According to LAK with a full core hole on r2SCAN geometries, a hydroxyl's O at interstitial H (charge +1) in non-crystalline In–Ga–Zn oxide with [In]:[Ga]:[Zn] = 5:1:3 (remark: such values missed their lab check; a learned potential made the glass; some sites aren't minima in HSE06; some sites include a lasting rearrangement of the glass) has an O K-edge absorption centroid shift relative to the same atom without the defect, averaged over 25 sites of 1.06 eV, a defect-induced shift of the O K-edge XAS centroid for the same atom (lowest of 25 sites) of 0.31 eV, an O K-edge absorption centroid shift relative to the same atom without the defect, maximum over 25 sites of 1.51 eV, a standard deviation (1σ) of the O K-edge absorption centroid shift over 25 sites of 0.26 eV, a 8-site average of the K-edge NEXAFS centroid shift for O bonded to 2 In and 1 Zn, with respect to the same atom in the defect-free cell of 0.83 eV and a per-atom defect-induced shift of the O K-edge centroid, averaged over the 7 O sites coordinated by 3 In of 1.19 eV. According to LAK with a full core hole on r2SCAN geometries, a hydroxyl's O at interstitial H (charge +1) in non-crystalline In–Ga–Zn oxide with [In]:[Ga]:[Zn] = 4:1:1 (remark: such values missed their lab check; a learned potential made the glass; some sites aren't minima in HSE06; some sites include a lasting rearrangement of the glass) has an O K-edge absorption centroid shift relative to the same atom without the defect, averaged over 30 sites of 1.03 eV, a defect-induced shift of the O K-edge XAS centroid for the same atom (lowest of 30 sites) of 0.67 eV, an O K-edge absorption centroid shift relative to the same atom without the defect, maximum over 30 sites of 1.36 eV, a standard deviation (1σ) of the O K-edge absorption centroid shift over 30 sites of 0.20 eV, a per-atom defect-induced shift of the O K-edge centroid, averaged over the 4 O sites coordinated by 2 In of 1.06 eV and a 4-site average of the K-edge NEXAFS centroid shift for O bonded to 2 In and 1 Ga, with respect to the same atom in the defect-free cell of 1.09 eV. According to LAK with a full core hole on r2SCAN geometries, a hydroxyl's O at interstitial H (charge +1) in non-crystalline In–Ga–Zn oxide with [In]:[Ga]:[Zn] = 3:1:1 (remark: such values missed their lab check; a learned potential made the glass; some sites aren't minima in HSE06; some sites include a lasting rearrangement of the glass) has an O K-edge absorption centroid shift relative to the same atom without the defect, averaged over 32 sites of 1.00 eV, a defect-induced shift of the O K-edge XAS centroid for the same atom (lowest of 32 sites) of 0.58 eV, an O K-edge absorption centroid shift relative to the same atom without the defect, maximum over 32 sites of 1.63 eV, a standard deviation (1σ) of the O K-edge absorption centroid shift over 32 sites of 0.22 eV, a 5-site average of the K-edge NEXAFS centroid shift for O bonded to 2 In and 1 Zn, with respect to the same atom in the defect-free cell of 1.04 eV and a per-atom defect-induced shift of the O K-edge centroid, averaged over the 13 O sites coordinated by 3 In of 0.98 eV. According to r2SCAN with half a core hole, a hydroxyl's O at interstitial H (charge +1) in amorphous Ga-Zn oxide (Ga:Zn = 1:2) (remark: such values missed their lab check; a learned potential made the glass; most sites include a lasting rearrangement of the glass) has an O K-edge absorption centroid shift relative to the same atom without the defect, averaged over 27 sites of 1.29 eV, a defect-induced shift of the O K-edge XAS centroid for the same atom (lowest of 27 sites) of 0.64 eV, an O K-edge absorption centroid shift relative to the same atom without the defect, maximum over 27 sites of 1.74 eV, a standard deviation (1σ) of the O K-edge absorption centroid shift over 27 sites of 0.25 eV, a 7-site average of the K-edge NEXAFS centroid shift for O bonded to 1 Ga and 1 Zn, with respect to the same atom in the defect-free cell of 1.30 eV and a 6-site average of the K-edge NEXAFS centroid shift for O bonded to 1 Ga and 2 Zn, with respect to the same atom in the defect-free cell of 1.22 eV.